Computed values

rev-vdW-DF2 gives the band of the Si-O stretch of OH bonded to Hf and Si (one mode per cell) at the reacting site after the step Hf-O-H* + SiCl4 → Hf-O-SiCl3* + HCl (earlier: HfCl4 binds at O-H and loses Cl as HCl, then H2O replaces the grafted group's Cl with OH, releasing HCl (three times)) on hydroxylated α-cristobalite SiO2(101) (single silanols, 4.9 OH/nm²) (slab model with a cell area of 1.6 nm²) (remark: not checked against measurements; the product may have lower forms) an infrared band strength per cell for out-of-plane polarisation of 51 km/mol.